N migration along the hcp Ru (11-21)[1-100] symmetric tilt GB by DFT (PBEsol) (remark: the same calculation in r2SCAN missed its lab check) → Em of interstitial N along [1-100] 0.95 eV, Em of interstitial N along [11-2-6] 0.95 eV
diffusion of nitrogen atoms through the body-centred cubic molybdenum lattice by RPBE (remark: the same calculation in r2SCAN missed its lab check) → migration barrier of the interstitial N 0.68 eV
N diffusion along the Σ3 (111)[1-10] symmetric tilt grain boundary in fcc Rh by DFT (PBEsol) (remark: the same calculation in r2SCAN missed its lab check) → Em of interstitial N along [1-10] 1.24 eV, Em of interstitial N along [11-2] 1.24 eV